Calculated properties

a-Al2O3 with a crystalline MoZrN2 metal gate, interfacial oxygen 2 nm⁻² was studied in DFT (r2SCAN) (remark: a learned potential made the glass; this method failed its lab check), where its gate electrode EWF equals 4.178 eV.

Within DFT (r2SCAN), a-ZrO2 with a crystalline CuNi metal gate (remark: a learned potential made the glass; this method failed its lab check) is found to have a gate electrode EWF of 4.557 eV.

a-ZrO2 with a crystalline HfTaN2 metal gate, interfacial oxygen 2 nm⁻² was studied in DFT (r2SCAN) (remark: a learned potential made the glass; this method failed its lab check), where its gate electrode EWF equals 3.703 eV.

a-HfSiO4 with a crystalline Zr metal gate was studied in DFT (r2SCAN) (remark: a learned potential made the glass; this method failed its lab check), where its gate electrode EWF equals 3.813 eV.

Within DFT (r2SCAN), largely disordered Sc3Al on amorphous HfO2 with 2 O/nm² between them (remark: a learned potential made the glass; this method failed its lab check) is found to have a gate electrode EWF of 3.387 eV.

a-SiO2 with a W3Cd metal gate was studied in DFT (r2SCAN) (remark: a learned potential made the glass), where its gate electrode EWF equals 3.899 eV, its electrode work function (WF) after interface cleavage equals 3.962 eV and its unrelaxed work of separation equals 0.875 J m-2.

Within DFT (r2SCAN), a-ZrO2 with a crystalline MoWN2 metal gate (remark: a learned potential made the glass; this method failed its lab check) is found to have a gate electrode EWF of 3.993 eV.

Pb3Al on amorphous HfO2 was studied in DFT (r2SCAN) (remark: a learned potential made the glass; this method failed a lab check: effective work function on HfO₂), where its gate electrode EWF equals 3.748 eV.

Within DFT (r2SCAN), a-HfO2 with a largely disordered Ba3Ru metal gate, interfacial oxygen 2 nm⁻² (remark: a learned potential made the glass; this method failed its lab check) is found to have a gate electrode EWF of 3.362 eV.

a-HfO2 with a crystalline V3ZrN4 metal gate, interfacial oxygen 7 nm⁻² was studied in DFT (r2SCAN) (remark: a learned potential made the glass; this method failed its lab check), where its gate electrode EWF equals 5.224 eV.

a-HfO2 with an AgMg metal gate was studied in DFT (r2SCAN) (remark: a learned potential made the glass; this method failed a lab check: effective work function on HfO₂), where its gate electrode EWF equals 3.423 eV.

a-HfSiO4 with a Mn3Lu metal gate was studied in DFT (r2SCAN) (remark: a learned potential made the glass; this method failed a lab check: effective work function on HfO₂), where its gate electrode EWF equals 3.815 eV.